Calculated properties

Ba(Lu) in rhombohedral LiLuC2O6 (R-3) (1 out of 4) was studied in r2SCAN+rVV10, where its substitution energy equals 4.04 eV.
Nb substituting for Ti in TiIr3 (P63/mmc) (1 in 6) was studied in TM (remark: doubtful: it includes the strain energy of another functional's geometry), where its substitution energy equals 0.11 eV.
Rh(Ge) in A15 V3Ge (1 out of 8) was studied in optPBE-vdW (remark: doubtful: it includes the strain energy of another functional's geometry), where its substitution energy equals -0.13 eV.
Ta(Zr) in tetragonal Zr2TiSn (P4/mmm) (1 out of 16) was studied in PET-OMAD-S (machine-learned potential), where its substitution energy equals 0.64 eV.
Within HSE06+D3(BJ), Cl substituting for Se (next to 3 Zr) in ZrPtSe2Te2 (P3m1) (1 in 8) is found to have a substitution energy of -0.12 eV.
Within HSE06, Bi substituting for Cd in CdB2GeO6 (R-3) (1 in 4) (remark: doubtful: it includes the strain energy of another functional's geometry) is found to have a substitution energy of 3.45 eV.
Pt(Ir) (site 2 of 3) in tetragonal La2Ir4NiGe3 (P-4m2) (1 out of 12) was studied in HSE06, where its substitution energy equals -0.19 eV.
Within AM05, Tl(In) (site 2 of 3) in tetragonal Ag3CuIn4Te8 (P-4) (1 out of 8) (remark: doubtful: it includes the strain energy of another functional's geometry) is found to have a substitution energy of 0.62 eV.